Computed values

## Heusler Co2MnSn, (111)-plane biaxial strain: +1.5%
hybrid DFT (HSE06) results
calculated energy band gap: 0.00 eV

## C7H10O5 (#4)
DD-r2SCANH results
calculated energy band gap: 9.18 eV

## Ag4InGaB2S8 (C2)
hybrid DFT (HSE06) results
calculated energy band gap: 2.49 eV

## magnesium mercury tin arsenide MgHgSn2As4 (#82)
hybrid DFT (HSE06) results
calculated energy band gap: 0.43 eV